{"compound": "BePbO₃", "space_group": "R3̄c", "method": "r2SCAN", "shear modulus [GPa]": 71, "Young's modulus [GPa]": 186}
{"compound": "Ba2CeMoO6", "space_group": "Fm-3m", "method": "r2SCAN", "shear modulus [GPa]": 63, "Young's modulus [GPa]": 165}
{"compound": "GdPd2In", "space_group": "Fm-3m", "method": "r2SCAN", "shear modulus [GPa]": 26.6, "Young's modulus [GPa]": 74}
{"compound": "GdCsTe₄", "space_group": "P4/nbm", "method": "r2SCAN", "shear modulus [GPa]": 16.2, "Young's modulus [GPa]": 41}